DFT-r2SCAN predicts that Ca1 Co3 Cu5 (Amm2, no. 38) has a cell volume per atom of 13.4 Å³ per atom. r2SCAN+rVV10 predicts that CrSn3P4 (P4/mmm) has a cell volume per atom of 19.8 Å³ per atom. DFT-r2SCAN predicts that Sr2TaP2 (Pmmn) has a cell volume per atom of 25.1 Å³ per atom. DFT-r2SCAN predicts that B1 Os5 Re4 (P-6m2, no. 187) has a cell volume per atom of 13.5 Å³ per atom. DFT-r2SCAN predicts that Al1 Hf1 O6 V1 (P312, no. 149) has a cell volume per atom of 10.1 Å³ per atom. r2SCAN+U+rVV10 predicts that Co1 O6 Sn1 Y2 (Ibca, no. 73) has a cell volume per atom of 13.2 Å³ per atom. DFT-r2SCAN gives Cu1 In2 O4 W1 (P-1, no. 2) a cell volume per atom of 13.7 Å³ per atom. DFT-r2SCAN gives LiNb2B6 (P6/mmm) a cell volume per atom of 8.9 Å³ per atom.